At the r2SCAN level, tetragonal diplatinum silicide (remark: without LO-TO splitting) shows a highest zone-center phonon of 333 cm⁻¹.